| Formula | Symmetry | Case | Theory | S (300 K, doping 1e+18 cm⁻³) [μV/K] | S (300 K, doping 1e+19 cm⁻³) [μV/K] | S (300 K, doping 1e+20 cm⁻³) [μV/K] | S (300 K, doping 1e+21 cm⁻³) [μV/K] |
|---|---|---|---|---|---|---|---|
| ZnGaAlTe₃Se | P1 | hole transport | HSE06 with spin–orbit coupling | 407 | 222 | 103 | 45 |